formula & system & theory & remark & net Bader charge of the tungsten atom in the ground state [e] & Bader atomic charge q(W) in the core-hole final state, hole charge counted [e] \\
\hline
uncovered (110) face of tungsten & surface W atom (bonded to 10 W, and to P of the adsorbate; 0.1 Å above the adsorbate-free surface's top heavy atom) beside intact adsorbed PH3, adsorbed at a surface density of 0.88 × 10¹⁴ per cm² & r²SCAN on r²SCAN+rVV10 geometries & at best metastable, as a reacted form is lower & 0.09 & -0.53 \\